Computed values

[Hartree-Fock+SOC] BaCa2O3 (Immm): bulk modulus = 93 GPa
[PET-MAD-S 1.6 (machine-learned potential)] TiNbWAl (P4mm): lowest optical phonon at the zone centre (negative if imaginary) = 145.8 cm⁻¹
[r²SCAN+SOC] Hf3TaBi2P2 (P3m1): volume = 20.7 Å³/atom
[HSE06] wurtzite CdSe (P63mc), -0.75% uniaxial strain along [11-20]: computed smallest direct gap = 1.538 eV; vs experiment: unstrained CdSe (P63mc): band gap 1.75 eV (298 K)
[PBEsol] Al2Ga2P2BiSb (Pmm2): density of states within about 0.2 eV of the Fermi level = 0.026 states/eV per atom, shear modulus (Hill average) = 34.05 GPa, Young's modulus (Hill average) = 86.43 GPa, Poisson's ratio (Hill average) = 0.269, longitudinal speed of sound in a polycrystal = 4.694 km/s, transverse speed of sound in a polycrystal = 2.638 km/s
[BEEF-vdW] Mg2AgHg3 (R-3m): density of states within about 0.4 eV of the Fermi level = 0.390 states/eV per atom, highest zone-centre vibration of the computed cell = 176.2 cm⁻¹
[r²SCAN] tetragonal Br2F4Rb2S (No. 139): density = 3.258 g/cm³, mean distance to the nearest neighbour = 2.212 Å, lattice constant a = 7.102 Å, lattice constant c = 8.869 Å, mean distance from the S site to its 4 nearest neighbours = 1.824 Å
[r²SCAN] rhombohedral Al3As4BiIn2 (No. 160) (remark: doubtful: two programs disagree under PBEsol): lattice thermal conductivity along the c axis at 300 K = 6.234 W/(m K)